DFT results

tetragonal VTlRb₂OF₅ (I4mm); r2SCAN+U; hole effective density of states (Nv) at 300 K: 1.5e+21 cm⁻³; splitting between the top valence band and the next same-spin band: 0.95 eV; separation of the valence-band edges of the two spin channels: 1.00 eV
cubic UHg₂NaCl₆ (Fm3̄m); r2SCAN+U; hole effective density of states (Nv) at 300 K: 4.9e+20 cm⁻³; splitting between the top valence band and the next same-spin band: 0.00 eV; separation of the valence-band edges of the two spin channels: 0.01 eV
triclinic NpLiCsBr₅ (P1̄); r2SCAN+rVV10; hole effective density of states (Nv) at 300 K: 4.4e+20 cm⁻³; splitting between the top valence band and the next same-spin band: 0.10 eV; separation of the valence-band edges of the two spin channels: 1.96 eV
monoclinic MnSrCsS₄ (P2₁/m); r2SCAN+rVV10; hole effective density of states (Nv) at 300 K: 5.9e+19 cm⁻³; splitting between the top valence band and the next same-spin band: 0.00 eV; separation of the valence-band edges of the two spin channels: 0.21 eV
monoclinic CdEuB₅O₁₀ (P2₁/c); r2SCAN; hole effective density of states (Nv) at 300 K: 1e+21 cm⁻³; splitting between the top valence band and the next same-spin band: 0.00 eV; separation of the valence-band edges of the two spin channels: 0.04 eV
triclinic Cu₃MnSe₄O₁₂ (P1̄); r2SCAN+U; hole effective density of states (Nv) at 300 K: 2.8e+20 cm⁻³; splitting between the top valence band and the next same-spin band: 0.76 eV; separation of the valence-band edges of the two spin channels: 0.81 eV
monoclinic ZrCrCa₂O₆ (P2₁/c); r2SCAN+U; hole effective density of states (Nv) at 300 K: 5.8e+20 cm⁻³; splitting between the top valence band and the next same-spin band: 0.00 eV; separation of the valence-band edges of the two spin channels: 0.81 eV
Fe2ScO2(BO3) (Pbam); r2SCAN+U; hole effective density of states (Nv) at 300 K: 5.6e+20 cm⁻³; splitting between the top valence band and the next same-spin band: 0.00 eV; separation of the valence-band edges of the two spin channels: 0.16 eV
tetragonal Mg₁₄CuCaO₁₆ (P4/mmm); r2SCAN; hole effective density of states (Nv) at 300 K: 2.7e+20 cm⁻³; splitting between the top valence band and the next same-spin band: 1.47 eV; separation of the valence-band edges of the two spin channels: 0.42 eV
monoclinic PuAg₂Cl₆ (P2₁/c); r2SCAN+rVV10; hole effective density of states (Nv) at 300 K: 3.3e+20 cm⁻³; splitting between the top valence band and the next same-spin band: 0.00 eV; separation of the valence-band edges of the two spin channels: 0.04 eV
monoclinic CuN₂F₂ (C2/m); r2SCAN+rVV10; hole effective density of states (Nv) at 300 K: 8.3e+20 cm⁻³; splitting between the top valence band and the next same-spin band: 0.05 eV
Cs3Y2PuSe6 (C2/m); r2SCAN+rVV10; hole effective density of states (Nv) at 300 K: 1.2e+21 cm⁻³; splitting between the top valence band and the next same-spin band: 0.00 eV; separation of the valence-band edges of the two spin channels: 0.93 eV